Calculated properties

[PBEsol] Co3Pd2MoSi3 (space group Amm2): heat of formation = -0.50 eV atom⁻¹
[r²SCAN] CuAu-ordered GaAlN2 (space group P-4m2): calculated energy band gap = 3.36 eV
[PBEsol] SnCd2SiO6 (space group R3), -2.4% biaxial strain in the (10-10) plane: m_e* = 0.22 m0
[PBE] FePt2Ge2 (space group Cmcm): net magnetization = 0.52 μB/atom